First-principles data

Crystal	Symmetry	Method	n-type DOS effective mass md* at the HSE06 level [m₀]
pyroxene-type BiGaO3	-	HSE06 with spin-orbit coupling where it matters, at 300 K	0.39
ordered Mg0.5Hg0.5SnP2	I-4, no. 82	HSE06 with spin-orbit coupling where it matters, at 300 K	0.10